Simulation summary

HSE06 gives Bi4AsPSe3S (Cm) (remark: doubtful: it includes the strain energy of another functional's geometry) an alloy formation enthalpy from the Cm parent compounds Bi₄As₂Se₃S and Bi₄P₂Se₃S of 4.373 meV atom⁻¹.